Task: estimate the r²SCAN+U result for BiNi2InO6 [R3] (at 600 kelvin).
Answer: heat-carrier mean free path (median) 47 nm, v_median of heat-carrying phonons 2.9 km s⁻¹ and κ-weighted median phonon relaxation time 13 ps